compound; space group; case; functional; remark; surface energy [J/m2]
CaLu2O4 (001); Pnma; -; r²SCAN; -; 1.1
Sc4ZrN5 (001); I4/m; -; r2SCAN+rVV10; -; 1.7
double perovskite Sr2CaWO6 (010); P21/c; -; r2SCAN+rVV10; perhaps lowered by a distortion; 1.3
B2 PdBe; Pm-3m; (210) surface; r²SCAN; -; 1.9
LiTaAl2 (001); P4/mmm; -; GGA-PBEsol; -; 1.0
BaTaO3 (110); Pm-3m; -; r2SCAN+rVV10; -; 1.7
YCdAsSe (11-2); C2/m; -; r2SCAN+rVV10; -; 0.7
BeInAlSiP4 (001); I-4; -; r²SCAN; may be polar; 1.2
CoCuBeSi (331); F-43m; -; r²SCAN; -; 1.5
Ca9W2O9 (001); P4/nmm; -; r²SCAN; -; 3.2
YScSb2 (10-14); R-3m; -; r2SCAN+rVV10; -; 0.7
Li2Rh2ZnAl2Si (112); P-4m2; -; r²SCAN; -; 1.3